Calculated properties

Br2K (space group C2/m) (ε_biax = +4.5% in the (100) plane) was studied in PBEsol, where its unit cell dimension a equals 8.244 angstrom, its b-axis lattice constant equals 5.127 angstrom, its lattice constant c equals 12.52 angstrom, its D_calc equals 2.670 g/cc, its mean distance to the closest neighbouring atom equals 2.910 angstrom and its minimum first-shell distance around K equals 3.242 angstrom.